When the gas-phase reaction HfCl3(O2CH) → HfCl3 + O2CH is calculated with CCSD(T)//PBE0-D3(BJ) (remark: not checked against measurements; a large T1 diagnostic; the program warned about an electronic state), the bond dissociation enthalpy at 298 K is 551.8 kJ/mol.